DFT results

[DFT (LDA)] Ga₄In₂PSb₄As (Pm, No. 6): mixing energy relative to In₂Ga₄PAs₅ and In₂Ga₄PSb₅ in the Pm structure = 12.68 meV atom⁻¹